Calculated properties

* zircon-type NbBO4: r2SCAN+rVV10 shear modulus G 160 GPa, tensile modulus 405 GPa
* Zn3WN4 [Pmn21]: HSE06 (on a learned potential's structures, which DFT didn't relax again where its forces were small, with any size correction from that potential's own relaxations, and in HSE06's lattice) lowest barrier to long-range interstitial Cu migration with the HSE06 hybrid functional 0.559 eV
* scandium iridium oxide ScIrO4 [P2_1/c], Mg_{i}: r²SCAN (remark: may include the filling of a band) binding energy of a single interstitial Mg atom 3.63 eV, voltage for inserting one magnesium atom 1.81 V
* Y-Ag compound Y3Ag [Pnma]: r²SCAN Wulff shape elongation 1, equilibrium morphology flatness 1.037, surface area fraction of the dominant form on the equilibrium crystal shape 18 %, area-weighted mean surface energy from the Wulff construction 1.12 J/m², formation energy at a particle size of 5 nm 0.118 eV/atom, sphericity of the equilibrium crystal shape 0.97
* Y2CoAl8 [P4/mmm]: r²SCAN root mean square Fermi velocity 6.95 10⁵ m/s, a-axis plasma energy ħω_p 5.16 eV, unscreened plasma frequency along b 5.16 eV, plasma energy along the c direction 2.74 eV
* PbSnTeSe [R3m]: HSEsol theoretical bandgap energy 0.32 eV
* monazite-type LaAsO4 [P21/c]: r2SCAN+rVV10 atomic volume 13.7 Å³ per atom
* Ga4SnSb2Te [I-42m]: HSE06+D3 net magnetic moment μ 0.00 μB/atom